Simulation summary

| compound | symmetry | method | remark | directionally averaged hole effective mass (harmonic mean) [m0] |
|---|---|---|---|---|
| CaPdO3 | P6322 | SG4 | doubtful | 2.965 |
| Al7P4Sb3 | R3m | r²SCAN | - | 0.308 |